Simulation summary

gaseous TiCl3(Me-amd), name: trichloro(N,N'-dimethylacetamidinato)titanium / ωB97M-V//ωB97X-D3(BJ) / Ti 3d share of the extra electron's orbital in the relaxed anion: 79 % / Cl 3p share of the extra electron's orbital in the relaxed anion: 12 % / share of the extra electron's orbital in the relaxed anion that lies outside the free atoms' occupied shells: 8 % / root-mean-square radius of the extra electron's orbital in the relaxed anion: 1.3 Å